First-principles data

amorphous InZnO_x (In/Zn = 1/1), O atom (bonded to 2 In and 1 Zn at 1.92 to 2.18 Å), quenched structure 2, no defects
functional: HSE06 on r2SCAN geometries
remark: such values missed their lab check; a learned potential made the glass
C_Q(¹⁷O): 4.65 MHz

amorphous form of Ga2O3, O atom (neighbours Ga at 1.85 Å (which has 4 O), Ga at 1.89 Å (5 O), Ga at 2.04 Å (5 O); 2.37 Å from the defect) at an O vacancy (charge +2; the missing O was bonded to 3 Ga; nearest metals Ga at 2.1 Å, Ga at 2.1 Å, Ga at 2.3 Å, Ga at 2.7 Å and Ga at 3.1 Å), smeared by 1 eV, energy axis anchored to the peak position measured for ZnO
functional: r2SCAN with a full core hole
remark: not checked against measurements; a learned potential made the glass
O K-edge absorption intensity at the top of peak 1 of 2 (as a cross section): 1.35 Mb
O K-edge XANES peak height (absolute cross section, 2nd of 2 peaks): 0.77 Mb

gas-phase reaction LaCp2(iBu) → LaCp2 + iBu
functional: ωB97M-V//PBE0-D3(BJ)
remark: not checked against measurements
ΔH_diss(298 K) of the bond: 273.3 kJ/mol
free energy change ΔG for the reaction at 298 K, 1 bar: 222 kJ/mol
free energy change ΔG for the reaction at 500 K, 1 bar: 184 kJ/mol
free energy change ΔG for the reaction at 700 K, 1 bar: 146 kJ/mol

an isolated pair of neutral Ge and Kr atoms, lowest electronic state found, spin-unrestricted
functional: scalar-relativistic Hartree-Fock
remark: unlike r2SCAN's
N_α − N_β at R = 0.5 Å: 4

amorphous form of InGaZnO4, O atom (neighbours Ga at 1.87 Å (which has 5 O), Zn at 2.03 Å (4 O), In at 2.13 Å (5 O); 3.3 Å from the defect) at an O vacancy (charge +1; the missing O was bonded to 3 In and 1 Zn; nearest metals In at 2.1 Å, In at 2.3 Å, In at 2.4 Å, Zn at 2.4 Å and Zn at 3.0 Å)
functional: HSE06 on r2SCAN geometries
remark: a learned potential made the glass; it may ionize in a larger cell; this form is never the stable one in HSE06
s-projected atomic spin population (PAW sphere): 0.005 electrons
n_p↑ − n_p↓ within the atomic PAW sphere: 0.057 electrons

gas-phase oxygen transfer Ir(acac)(CO) + N2O → IrO(acac)(CO) + N2, acac: acetylacetonate
functional: ωB97M-V//ωB97X-D3(BJ)
remark: this method missed its lab check on activation energies; strong spin-orbit coupling is left out
enthalpy of activation at 298 K (singlet pathway, from separated reactants): 11.6 kJ/mol

OH-covered anatase TiO2(001) with 4.7 nm⁻² on-top OH, after one-for-one Br-for-OH exchange of 3.1 OH nm⁻², 1.28 nm² surface cell
functional: r2SCAN+rVV10
mean net atomic charge (Bader) before modification, surface Ti that gains 1 added Br neighbours: 2.32 e
post-modification mean Bader charge of surface Ti bound to 1 added Br: 2.26 e
mean d(Ti–O) of intact back bonds, pre-modification, surface Ti receiving 1 added Br: 1.920 Å
avg. Ti-O back bond length, modified surface, intact bonds, surface Ti with 1 added Br: 1.918 Å

free-standing Hf0.5Zr0.5O2 slab (parent phase: polar orthorhombic Pca21, orientation: (001), cation layers: 6), polar axis c, Hf and Zr in alternate planes, with 1 × (O added as a peroxide) on each face per 26 Å² cell, faces named by its polarization as cut
functional: LDA on r2SCAN+rVV10 geometries
remark: not checked against measurements; the film left that phase as it relaxed, and what it became depends on the search; rough, as the bare film leaves this phase
ΔE_rxn for bare film + O2 → surface peroxide, per O added (negative if exothermic): -0.588 eV

an SnS-type monolayer of SnSe, at -4% biaxial strain, in a form with no polar shift, on the polar form's lattice
functional: r2SCAN+rVV10
remark: not checked against measurements
ΔE vs. the polar structure: 21.20 meV per 4-atom cell

wurtzite AlN with Yb on 4.17% of the cation sites, stress-free, one quasi-random Al46Yb2N48 cell
functional: HSE06
remark: this method missed its lab check; 4f levels left out
calculated band gap E_g (counting any defect levels): 5.44 eV

O2* → 2 O* on EtCp-precovered Ru(0001) (1.9 EtCp/nm²), surface cell area 1.59 nm²
functional: harmonic transition-state theory on r2SCAN+rVV10//rev-vdW-DF2
remark: the same calculation in rev-vdW-DF2 missed its lab check on clean surfaces' barriers; no saddle, as the path falls straight to the products
log₁₀(k_−1/s⁻¹), reverse step, per site with θ = 1 for each reacting adsorbate, T = 300 °C: -18.1

BN (space group F-43m), O on N's site next to interstitial H, in its lowest form at each charge
functional: HSE06
remark: the pair may not be bound; not checked against measurements
lowest principal value of the elastic dipole tensor for q = +2, E_F = E_VBM (positive = expansive): 5.1 eV
middle of the three eigenvalues of the elastic dipole P, charge state q = +2, Fermi level pinned at the VBM, P > 0 for expansion: 7.8 eV
highest elastic dipole principal value for the defect with charge +2, Fermi level at the top of the valence band (expansion positive): 25.0 eV